Calculated properties

SrIn2Se4 (strontium indium selenide) in Fddd, (010) surface, top layer a half layer of Sr, then Se, from the bulk band edges by DFT-HSE06 → E_vac − E_CBM 2.4 eV
cordierite (Mg2Al4Si5O18), (110) surface, top layer a half layer of Al2Si2, then 4 O, from the bulk band edges by DFT-HSE06 → E_vac − E_CBM 1.6 eV
Ca2NI in P63/mmc, (10-12) surface, top layer a half layer of Ca, then CaI, from the bulk band edges by DFT-r2SCAN → E_vac − E_CBM 1.0 eV
BaZr(BO3)2 (barium zirconium borate) in R-3c, (0001) surface, top layer a half layer of Ba, then BO3, from the bulk band edges by DFT-r2SCAN → E_vac − E_CBM -0.5 eV
kosmochlor (NaCrSi2O6), (100) surface, top layer a half layer of NaCr, then O, from the bulk band edges by DFT-HSE06 → E_vac − E_CBM 0.3 eV
double perovskite Ba2NiMoO6 in Fm-3m, (100) surface, ending in NiMoO4 over O, from the bulk band edges by r2SCAN+U → E_vac − E_CBM 4.2 eV
Ga3AlO6 in P-1, (011) surface, ending in Ga over O, from the bulk band edges by DFT-HSE06 → E_vac − E_CBM 4.4 eV
Sr4PdO6 (strontium palladium oxide) in R-3c, (11-20) surface, top layer 2 Sr, then 2 O, from the bulk band edges by DFT-r2SCAN → E_vac − E_CBM 1.6 eV
La4O4Se3 in Amm2, (100) surface, top layer a half layer of LaOSe, then LaO, from the bulk band edges by DFT-r2SCAN → E_vac − E_CBM 2.9 eV
Bi2AsS2 in C2/m, (100) surface, top layer S, then Bi and As, from the bulk band edges by DFT-HSE06 → E_vac − E_CBM 4.6 eV
CuPt2S4 (copper platinum sulfide) in P2/m, (001) surface, top layer a half layer of Pt, then Cu, from the bulk band edges by DFT-HSE06 → E_vac − E_CBM 4.4 eV
Cs3B6H12Se4Br in P63mc, (10-10) surface, ending in 2 H over Se, B, half a plane of H, B2H2 and Se, from the bulk band edges by DFT-HSE06 → E_vac − E_CBM 1.5 eV
Cu2HgGeTeS3 in Cm, (110) surface, top layer a half layer of Hg, then S, from the bulk band edges by DFT-r2SCAN → E_vac − E_CBM 4.9 eV
In2Ti2O7 (indium titanium oxide) in C2/m, (111) surface, top layer O, then O and In, from the bulk band edges by DFT-r2SCAN → E_vac − E_CBM 3.4 eV
Ag2InSbS4 in Pmn21, (010) surface, ending in Ag2S2 over Sb, from the bulk band edges by r2SCAN+rVV10 → E_vac − E_CBM 4.5 eV
NiMn(SeO4)2 in P-3m1, (0001) surface, top layer O, then a half layer of Mn and Se, from the bulk band edges by DFT-HSE06 → E_vac − E_CBM 3.5 eV